At the DD-r²SCAN level, a P(Si)-Oᵢ pair in quartz (SiO₂) (P3₂21) (spin state with total moment 1 μB for defect charge 0 and 0 μB for defect charge -1, metastable form of the defect at charge 0) (remark: such values missed their lab check) shows an Eem^vert (e⁻ capture, initial q = 0) of 3.67 eV, a vertical defect-to-conduction-band transition energy, initial charge -1 of 8.26 eV, an Eem for hole capture at q = -1 (vertical, if radiative) of 2.32 eV and a vertical photoionization energy for hole emission from charge state 0 of 6.91 eV.
According to HISS, Hg on Ti's site in rutile TiO2 (P42/mnm) (net spin 0 μB at charge +2 and 1 μB at charge +1) (remark: one charge is never the lowest (negative U); depends on the cell's size; such values missed their lab check) has an Eem^vert (e⁻ capture, initial q = +2) of 1.63 eV and a vertical defect-to-conduction-band transition energy, initial charge +1 of 3.94 eV.
According to HISS, an O(N)-Va(N) pair in beta-Si₃N₄ (P6₃/m) (N sites: CN = 3 to Si, d_avg = 1.73 Å, and CN = 3 to Si, d_avg = 1.74 Å, M = 0 μB (q = +2), 1 μB (q = +1), metastable at q = +2) (remark: one charge is never the lowest (negative U); the pair isn't bound at some charges; such values missed their lab check) has an Eem^vert (e⁻ capture, initial q = +2) of 2.35 eV, a vertical defect-to-conduction-band transition energy, initial charge +1 of 5.91 eV, an Eem for hole capture at q = +1 (vertical, if radiative) of 0.71 eV and a vertical photoionization energy for hole emission from charge state +2 of 4.27 eV.
According to DD-r²SCAN, Co(Ge) in rutile GeO₂ (spin state with total moment 2 μB for defect charge -1 and 3 μB for defect charge -2, metastable form of the defect at charge -1) (remark: a lower electronic state was found; such values missed their lab check) has an Eem^vert (e⁻ capture, initial q = -1) of 0.81 eV, a vertical defect-to-conduction-band transition energy, initial charge -2 of 3.09 eV, an Eem for hole capture at q = -2 (vertical, if radiative) of 1.91 eV and a vertical photoionization energy for hole emission from charge state -1 of 4.19 eV.
At the HSE06 level, Mg(Sc) in cubic Sc₂O₃ (Sc site with O coordination number 6 and average bond distance 2.12 Å, supercell moment 1 μB for charge 0, 0 μB for charge -1, metastable atomic arrangement for charge -1) (remark: the same atoms are lower as another defect; such energies were too low in their lab check) shows an Eem^vert (e⁻ capture, initial q = 0) of 3.56 eV and a vertical photoionization energy for hole emission from charge state 0 of 2.15 eV.
At the HISS level, a Hᵢ-Oᵢ pair in β-Ga₂O₃ (spin state with total moment 1 μB for defect charge 0 and 0 μB for defect charge -1, metastable form of the defect at charge -1) (remark: one charge is never the lowest (negative U); such values missed their lab check) shows an Eem^vert (e⁻ capture, initial q = 0) of 0.07 eV and a vertical defect-to-conduction-band transition energy, initial charge -1 of 4.31 eV.
According to HISS, C(O) in m-ZrO₂ (O site in a shell of 3 Zr, mean radius 2.09 Å, charge states +6 and +5 with net moments of 0 μB and 1 μB respectively) (remark: it has rearranged away from the named sites; one charge is never the lowest (negative U); an unsure charge correction; such values missed their lab check) has an Eem^vert (e⁻ capture, initial q = +6) of 0.91 eV and a vertical defect-to-conduction-band transition energy, initial charge +5 of 4.93 eV.
At the DD-r²SCAN level, a Va(O)-Va(O) pair in ordered Hf₀.₅Zr₀.₅O₂ (Pc) (on the O site with 2 Hf + 1 Zr neighbours at a mean 2.11 Å and the O site with 2 Hf + 2 Zr neighbours at a mean 2.19 Å, net spin 1 μB at charge -1 and 0 μB at charge -2, metastable configuration at charge -1) (remark: one charge is never the lowest (negative U); the host also self-traps holes; such values missed their lab check) shows an Eem for hole capture at q = -2 (vertical, if radiative) of 4.56 eV and a vertical photoionization energy for hole emission from charge state -1 of 6.07 eV.
At the HISS level, Ta on Ga's site in zinc-blende GaAs (F-43m) (net spin 0 μB at charge +2 and 1 μB at charge +1) (remark: such values missed their lab check) shows an Eem^vert (e⁻ capture, initial q = +2) of 1.44 eV and a vertical photoionization energy for hole emission from charge state +2 of 0.27 eV.
According to HSE06, N(O) in MgO (net magnetization 1 μB (q = +2), 2 μB (q = +1)) (remark: one charge is never the lowest (negative U); a lower electronic state was found; such energies were too low in their lab check) has an Eem^vert (e⁻ capture, initial q = +2) of 0.78 eV and a vertical photoionization energy for hole emission from charge state +2 of 5.76 eV.
According to r²SCAN, Al on Si's site next to Pt on Si's site in diamond cubic Si (Fd-3m) (net spin 1 μB at charge 0 and 0 μB at charge -1) (remark: the spin is unsure; such energies were too low in their lab check) has an Eem^vert (e⁻ capture, initial q = 0) of 0.13 eV, a vertical defect-to-conduction-band transition energy, initial charge -1 of 0.40 eV, an Eem for hole capture at q = -1 (vertical, if radiative) of 0.37 eV and a vertical photoionization energy for hole emission from charge state 0 of 0.64 eV.
According to HISS, a Ti(Hf)-Liᵢ pair in m-HfO₂ (net magnetization 1 μB (q = 0), 2 μB (q = -1)) (remark: the host also self-traps holes; such values missed their lab check) has an Eem for hole capture at q = -1 (vertical, if radiative) of 4.40 eV and a vertical photoionization energy for hole emission from charge state 0 of 6.48 eV.
At the DD-r²SCAN level, Zn on Ga's site next to a vacancy of Ga in wurtzite GaN (P63mc) (net spin 2 μB at charge -2 and 1 μB at charge -3, in a metastable form at charge -3) (remark: the pair isn't bound at some charges; such values missed their lab check) shows an Eem^vert (e⁻ capture, initial q = -2) of 0.50 eV, a vertical defect-to-conduction-band transition energy, initial charge -3 of 1.78 eV, an Eem for hole capture at q = -3 (vertical, if radiative) of 1.91 eV and a vertical photoionization energy for hole emission from charge state -2 of 3.19 eV.
At the HSE06 level, a Va(C)-Hᵢ pair in cubic diamond (C) (net magnetization 1 μB (q = 0), 2 μB (q = -1)) (remark: may be a broken-symmetry spin state; such energies were too low in their lab check) shows an Eem^vert (e⁻ capture, initial q = 0) of 2.83 eV, a vertical defect-to-conduction-band transition energy, initial charge -1 of 3.04 eV, an Eem for hole capture at q = -1 (vertical, if radiative) of 2.25 eV and a vertical photoionization energy for hole emission from charge state 0 of 2.47 eV.
At the DD-r²SCAN level, a N(Ge)-Sn(Ge) pair in Ge (net magnetization 0 μB (q = +1), 1 μB (q = 0)) (remark: depends on the cell's size; such values missed their lab check) shows an Eem^vert (e⁻ capture, initial q = +1) of 0.41 eV, a vertical defect-to-conduction-band transition energy, initial charge 0 of 0.48 eV, an Eem for hole capture at q = 0 (vertical, if radiative) of 0.23 eV and a vertical photoionization energy for hole emission from charge state +1 of 0.29 eV.
According to r²SCAN, Ti(Si) in sinoite (Si₂N₂O) (net magnetization 0 μB (q = 0), 1 μB (q = -1)) (remark: such energies were too low in their lab check) has an Eem^vert (e⁻ capture, initial q = 0) of 0.82 eV, a vertical defect-to-conduction-band transition energy, initial charge -1 of 2.62 eV, an Eem for hole capture at q = -1 (vertical, if radiative) of 3.00 eV and a vertical photoionization energy for hole emission from charge state 0 of 4.81 eV.
According to HSE06, Tc(Al) in alpha-Al₂O₃ (R3̄c) (net magnetization 1 μB (q = +3), 2 μB (q = +2)) (remark: such energies were too low in their lab check) has an Eem^vert (e⁻ capture, initial q = +3) of 6.72 eV and a vertical photoionization energy for hole emission from charge state +3 of 1.40 eV.
At the r²SCAN level, C(S) in molybdenite (MoS₂) (P6₃/mmc) (net magnetization 0 μB (q = 0), 1 μB (q = -1)) (remark: such energies were too low in their lab check) shows an Eem^vert (e⁻ capture, initial q = 0) of 0.51 eV, a vertical defect-to-conduction-band transition energy, initial charge -1 of 0.69 eV, an Eem for hole capture at q = -1 (vertical, if radiative) of 0.30 eV and a vertical photoionization energy for hole emission from charge state 0 of 0.48 eV.
According to HISS, Au on Si's site in 3C-SiC (F-43m) (net spin 1 μB at charge +2 and 2 μB at charge +1) (remark: such values missed their lab check) has an Eem^vert (e⁻ capture, initial q = +2) of 2.33 eV and a vertical photoionization energy for hole emission from charge state +2 of 0.42 eV.
According to HSE06, Fe(B) in BN (F4̄3m) (spin state with total moment 0 μB for defect charge +1 and 1 μB for defect charge 0, metastable form of the defect at charge 0) (remark: a lower electronic state was found; such energies were too low in their lab check) has an Eem^vert (e⁻ capture, initial q = +1) of 3.21 eV, a vertical defect-to-conduction-band transition energy, initial charge 0 of 4.39 eV, an Eem for hole capture at q = 0 (vertical, if radiative) of 1.40 eV and a vertical photoionization energy for hole emission from charge state +1 of 2.58 eV.
According to DD-r²SCAN, Ru(Cd) in CdTe (spin state with total moment 3 μB for defect charge +1 and 4 μB for defect charge 0, metastable form of the defect at charge +1) (remark: a lower electronic state was found; such values missed their lab check) has an Eem^vert (e⁻ capture, initial q = +1) of 1.30 eV and a vertical photoionization energy for hole emission from charge state +1 of 0.50 eV.
According to r²SCAN, a Zn(Al)-Hᵢ pair in AlN (net magnetization 1 μB (q = -1), 0 μB (q = -2)) (remark: one charge is never the lowest (negative U); the pair isn't bound at some charges; such energies were too low in their lab check) has an Eem^vert (e⁻ capture, initial q = -1) of 1.12 eV, a vertical defect-to-conduction-band transition energy, initial charge -2 of 3.66 eV, an Eem for hole capture at q = -2 (vertical, if radiative) of 1.25 eV and a vertical photoionization energy for hole emission from charge state -1 of 3.79 eV.
According to r²SCAN, a Hᵢ-Oᵢ pair in bixbyite In₂O₃ (spin state with total moment 1 μB for defect charge +2 and 0 μB for defect charge +1, metastable form of the defect at charge +1) (remark: the pair isn't bound at some charges; such energies were too low in their lab check) has an Eem^vert (e⁻ capture, initial q = +2) of 0.59 eV.
At the HISS level, Y(Zr) in zircon (ZrSiO₄) (net magnetization 2 μB (q = +1), 1 μB (q = 0)) (remark: such values missed their lab check) shows an Eem^vert (e⁻ capture, initial q = +1) of 5.30 eV and a vertical photoionization energy for hole emission from charge state +1 of 2.12 eV.
At the DD-r²SCAN level, interstitial H in zinc-blende AlAs (F-43m) (net spin 0 μB at charge +1 and 1 μB at charge 0) (remark: one charge is never the lowest (negative U); such values missed their lab check) shows an Eem^vert (e⁻ capture, initial q = +1) of 0.21 eV and a vertical photoionization energy for hole emission from charge state +1 of 2.14 eV.
At the HISS level, Cr(Ga) in CuAu-type In₀.₅Ga₀.₅As (net magnetization 3 μB (q = 0), 4 μB (q = -1)) (remark: such values missed their lab check) shows an Eem^vert (e⁻ capture, initial q = 0) of 0.50 eV and a vertical photoionization energy for hole emission from charge state 0 of 0.44 eV.
At the DD-r²SCAN level, Ni(Zn) in ZnO (net magnetization 3 μB (q = +1), 2 μB (q = 0)) (remark: such values missed their lab check) shows an Eem^vert (e⁻ capture, initial q = +1) of 1.05 eV, a vertical defect-to-conduction-band transition energy, initial charge 0 of 3.03 eV, an Eem for hole capture at q = 0 (vertical, if radiative) of 0.32 eV and a vertical photoionization energy for hole emission from charge state +1 of 2.30 eV.
According to DD-r²SCAN, Os(Ti) in tetragonal TiSrO₃ (net magnetization 3 μB (q = +1), 2 μB (q = 0)) (remark: depends on the cell's size; may include a distortion of the host itself; such values missed their lab check) has an Eem^vert (e⁻ capture, initial q = +1) of 0.11 eV, a vertical defect-to-conduction-band transition energy, initial charge 0 of 1.78 eV, an Eem for hole capture at q = 0 (vertical, if radiative) of 1.97 eV and a vertical photoionization energy for hole emission from charge state +1 of 3.64 eV.
According to HSE06, Na(In) in InP (net magnetization 1 μB (q = -1), 0 μB (q = -2)) (remark: such energies were too low in their lab check) has an Eem^vert (e⁻ capture, initial q = -1) of 0.50 eV and a vertical photoionization energy for hole emission from charge state -1 of 0.85 eV.
At the HSE06 level, Ni(Sn) in rutile SnO₂ (P4₂/mnm) (net magnetization 1 μB (q = +1), 0 μB (q = 0)) (remark: such energies were too low in their lab check) shows an Eem^vert (e⁻ capture, initial q = +1) of 1.42 eV and a vertical photoionization energy for hole emission from charge state +1 of 1.44 eV.